DFT results

BaPt2S3 (space group P41212) by r2SCAN → decomposition energy for release of solid S 1.09 eV per S atom, first-step mass loss due to S release 10.3 %
SrMgSi (space group Pnma) by LAK → density 3.06 g cm⁻³, ΔE vs. competing phases 20 meV per atom
Cd2OS (space group I-42d) by r²SCAN+U → volume 20 Å3/atom
PbPr2Si2Se8 (space group Cc) by r2SCAN (remark: 4f moments left out) → total magnetic moment per atom 0.0 μ_B/atom